Q: What does r2SCAN+rVV10 with HSE06 band edges give for Mo(110)/WSi2N4 monolayer (remark: this method failed a lab check: a barrier's change between two contacts, against spectra)?
A: The n-type barrier height is 0.304 eV and the p-type barrier height is 2.39 eV.

Q: What does r2SCAN with HSE06 band edges give for Bi on AlAs(110) (remark: this method failed a lab check: a barrier's change between two contacts on one III–V crystal; this method failed a lab check: a barrier's change between two nitrides or other such compounds on Si or Ge)?
A: The n-type barrier height is 1.01 eV and the p-type barrier height is 0.978 eV.

Q: What does r2SCAN+rVV10 give for orthorhombic BaPdS2(110) covered by hexagonal TaS2(0001), coincidence cell 2 (remark: this method failed a lab check: work of separation)?
A: The work of separation is 0.665 J/m².

Q: What does r²SCAN give for amorphous SiO2 with a La3Au overlayer (remark: a learned potential made the glass)?
A: The effective gate work function φ_m,eff is 3.15 eV and the workfunction of the detached gate metal is 2.65 eV.

Q: What does r2SCAN+rVV10 give for I4/mcm SrS2(001) on Fm-3m SrSe(100)?
A: The work of separation is 0.465 J/m², the shortest nearest-neighbor distance across the interface is 3.10 angstrom and the interface dipole potential is 0.291 eV.

Task: estimate the a dielectric-dependent hybrid + SOC result for the Sr0.5Ca0.5Zr0.75Sn0.25O3/Ba0.5Sr0.5HfO3 interface, coherently strained to (001)-oriented SrHf0.75Ti0.25O3 (remark: this method failed a lab check: barrier for electrons).
Answer: conduction band offset E_c(Ba0.5Sr0.5HfO3) − E_c(Sr0.5Ca0.5Zr0.75Sn0.25O3) -0.307 eV

Q: What does r2SCAN+rVV10 with HSE06 band edges give for P4/nmm LaSF(001) on R-3m KDyS2(0001) (remark: 4f levels left out)?
A: The valence band offset E_v(LaSF) − E_v(KDyS2) is -2.38 eV and the conduction band offset E_c(LaSF) − E_c(KDyS2) is -3.19 eV.

Q: What does r2SCAN+rVV10 give for chalcopyrite-type CuPN2(100) covered by CsCl-type TmTl(111) (remark: this method failed a lab check: work of separation)?
A: The work of separation is 4.11 J/m².